Computed values

## orthorhombic zinc monoantimonide(010), slab thickness = 3.9 Å
PBE results
ionization potential: 4.58 eV

## PdNi, slab model of the (100) surface, ~13 Å thick ({111} of the parent cubic lattice), outermost Pd replaced by Pt
vdW-DF-C09 results
net magnetic moment μ: 0.54 Bohr magnetons per atom

## sidorenkite (Na3MnCPO7)
r²SCAN results
largest atomic spin magnetic moment: 4.560 μB

## perovskite magnesium metagermanate(001), slab thickness = 9.9 Å
HSE06@PBE results
EA: 4.53 eV

## fcc copper, manganese substitutional, substituted fraction x = 1/27
PBEsol results
DOS within ~0.4 eV of EF: 0.334 states/eV per atom
spin polarisation of the electronic states near the Fermi level: -16.43 %
total spin moment per cell: 3.613 μB
largest atomic spin magnetic moment: 3.365 μB

## Co2PtAl(110) (Pmmm), slab thickness = 6.4 Å
PBE results
work function φ: 4.70 eV

## Fe2Mn (P-3m1)
RPBE results
remark: not the ground state; doubtful
DOS within ~0.4 eV of EF: 1.425 states/eV per atom
spin polarisation of the electronic states near the Fermi level: -6.74 %
largest atomic spin magnetic moment: 0.934 μB

## BC2N (P222_1)
PBEsol results
unit-cell edge length a: 3.582 Å
unit cell dimension b: 3.632 Å
c lattice constant: 3.587 Å
crystal density: 3.475 g cm⁻³
average nearest-neighbor distance ⟨dNN⟩: 1.547 Å
closest atom–atom distance: 1.533 Å

## HfNbW2C3 (R3m)
r²SCAN results
DOS within ~0.4 eV of EF: 0.247 states/eV per atom

## Pt3Pd2(100) (C2/m), slab thickness = 12.0 Å
vdW-DF-C09 results
work function φ: 5.30 eV

## ordered Sr0.5Ca0.5TiO3 (I-42m)
rigid-ion Morse (force field) results
volume per atom: 11.7 Å3/atom

## CaZnCu4 (P-6m2)
LDA results
E_f: -0.13 eV per atom

## CaNi2Si(10-10) (P6_3/mmc), slab thickness = 10.3 Å
PBE results
remark: doubtful: it includes the strain energy of another functional's geometry
specific surface energy: 1.61 J m-2

## PbCdS2 (R-3m)
PBE+D3 results
volume per atom: 23.4 Å3/atom

## MoSeTe (P6_3mc), nanosheet, 1L
r2SCAN+rVV10 results
remark: doubtful: it includes the strain energy of another functional's geometry
E_f: -0.42 eV per atom

## Cs2SiF6 (cesium hexafluorosilicate) (Fm-3m), germanium substituting for silicon, substituted fraction x = 1/4
r²SCAN results
theoretical largest energy gap near the Fermi level: 7.626 eV
theoretical E_LUMO − E_HOMO: 7.626 eV